Computed values

## titanium aluminum boride (TiAlB$_4$) [P6/mmm]
DFT-r2SCAN results
formation enthalpy: -0.53 eV atom⁻¹

## titanium tin fluoride (TiSnF$_6$) [P1]
DFT-r2SCAN results
formation enthalpy: -3.20 eV atom⁻¹

## magnesium nickel germanide (MgNi$_2$Ge) [Fm$\bar{3}$m]
DFT-r2SCAN results
formation enthalpy: -0.25 eV atom⁻¹

## Cd₂AsBr [Pmc2₁]
r2SCAN+rVV10 results
formation enthalpy: -0.46 eV atom⁻¹

## Sc$_4$Y$_2$SiS$_5$ [C2/m]
DFT-r2SCAN results
formation enthalpy: -1.95 eV atom⁻¹

## Sr2HfO4 [Pbam]
DFT-r2SCAN results
formation enthalpy: -3.41 eV atom⁻¹

## Ba$_4$Pt$_9$Au$_3$ intermetallic [R$\bar{3}$m]
DFT-r2SCAN results
formation enthalpy: -0.66 eV atom⁻¹

## Bi$_2$O$_2$Te [Amm2]
DFT-r2SCAN results
formation enthalpy: -0.90 eV atom⁻¹

## PtI2 [R-3]
DFT-r2SCAN results
formation enthalpy: -0.17 eV atom⁻¹
measured: PtI2 (phase not stated): formation enthalpy -16.7 kJ/mol (298 K)

## Ba2Pb [Fm-3m]
DFT-HSE06 results
formation enthalpy: -0.62 eV atom⁻¹
measured: Ba2Pb (Pnma): formation enthalpy -201 kJ/mol, or -0.694 eV/atom

## BaFe2O4 [Cmc21]
r2SCAN+U results
formation enthalpy: -2.17 eV atom⁻¹

## InZnLiAsP [P3m1]
DFT-r2SCAN results
formation enthalpy: -0.49 eV atom⁻¹

## thallium cadmium zinc telluride (Tl$_8$Cd$_3$Zn$_9$Te$_{16}$) [P2]
DFT-r2SCAN results
formation enthalpy: -0.44 eV atom⁻¹

## TiW3N4 [Pm-3m]
DFT-r2SCAN results
formation enthalpy: -0.28 eV atom⁻¹

## NiZnAl$_4$ intermetallic [R$\bar{3}$m]
DFT-PBEsol results
formation enthalpy: -0.21 eV atom⁻¹

## Ca$_2$Sr$_2$Li$_2$Ge$_2$Te$_4$Se$_3$ [P1]
r2SCAN+rVV10 results
formation enthalpy: -1.41 eV atom⁻¹